First-principles data

| Formula | Space group | Functional | Remark | Elastic Debye temperature [K] |
|---|---|---|---|---|
| ZrTiNiSi3 | Amm2 | PBEsol | - | 433.5 |
| LaYW2N6 | Amm2, #38 | PET-OMAD-S+D3(BJ) (machine-learned potential) | - | 370.7 |
| Ti2MoSb | P4/mmm, #123 | PBEsol | - | 384.8 |
| K2ThSb2 | P-3m1, #164 | HSE06 | - | 160.1 |
| Ga3AlN2P2 | Cmm2, #35 | PET-OMAD-S (machine-learned potential) | - | 498.9 |
| CdZn3Se3Te | R3m, #160 | HISS | - | 245.4 |
| CrN | P-6m2 | PBEsol | - | 1003 |
| HfSnO4 | P2/c, #13 | r2SCAN | - | 376.8 |
| Hf3TaC4 | Cmmm | HSE06 | - | 588.7 |
| KNa2As | R3m | PBEsol | - | 214.3 |
| CaAuAs | P-6m2, #187 | optPBE-vdW | - | 203.3 |
| Hg3ZnS3Se | Pm | PBEsol | - | 182.8 |
| ScKTe2 | P-3m1, #164 | vdW-DF2 | - | 211.1 |
| Y6Al2CrN3 | C2/m, #12 | PET-OMat-S (machine-learned potential) | not the ground state | 353.6 |
| In2Al2GaSb4As | Imm2, #44 | SevenNet-l3i5 (machine-learned potential) | - | 198.6 |
| Ca4SiGeO8 | F222, #22 | MACE-MPA-0 (machine-learned potential) | - | 510.6 |